Formula & Space group & System & Functional & Remark & Result \\
\hline
amorphous InGaZnO_x (In/Ga/Zn molar ratio 2/1/3) & - & O atom (bonded to 1 In and 3 Zn; 2.84 Å from the defect) at an O vacancy holding one H (charge -1; as H on metal; the missing O was bonded to 2 In and 2 Zn; nearest metals Zn at 1.5 Å, In at 1.7 Å, Zn at 2.1 Å, In at 2.5 Å and In at 3.5 Å) & r²SCAN & such values missed their lab check; a learned potential made the glass; it may ionize in a larger cell; metals trap two of the electrons, and in HSE06 such forms are almost never as stable as charge +1 & C_Q (e²qQ/h) of ¹⁷O 2.17 MHz; η$_Q$ 0.63 \\
amorphous SiO2 with 2.1 OSiMe3 and 2.1 OH per nm² & - & etch step (*O)3Si(OSi(CH3)3) + H2O(g) → (*O)2Si(OH)(OSi(CH3)3) + *OH (H2O breaking the Si-O back bond), at the Si that starts bonded to O at 1.59, O at 1.61, O at 1.65 and O at 1.65 Å, whose 1.65 Å bond breaks, 1.45 nm² cell & transition-state theory on RPBE//r²SCAN+rVV10 & r2SCAN+rVV10 missed its lab check on barriers; one patch of a glass that a learned potential made; one site of one small amorphous model & log10 of the rate of passage through the TS in s⁻¹ per free site from the gas-phase reactant at 1 Torr and 25 °C -14.6; log10 of the rate of passage through the TS in s⁻¹ per free site from the gas-phase reactant at 1 Torr and 250 °C -7.7; log10 of the rate of passage through the TS in s⁻¹ per free site from the gas-phase reactant at 1 Torr and 600 °C -4.0 \\
rhombohedral LaAlO3 & R-3c & Hf on Al's site next to a vacancy of O, in its lowest form at each charge & HSE & rough, as the host's stress is far from linear; the supercell may bias an open shell's anisotropy; a charge isn't stable at this strain; not checked against measurements & change in defect formation energy at -1% strain under uniaxial stress along [100] for charge state -1, most favorable orientation, Fermi level at the VBM -7 meV; change in defect formation energy at +1% strain under uniaxial stress along [100] for charge state -1, most favorable orientation, Fermi level at the VBM -95 meV \\
cobalt & Fm$\bar{3}$m & interstitial N paired with Ti substituting for Co, 108-site supercell & RPBE on rescaled r²SCAN geometries & not checked against measurements & binding energy E$_b$ in the most energetically favorable arrangement identified (positive values indicate attraction) 0.372 eV \\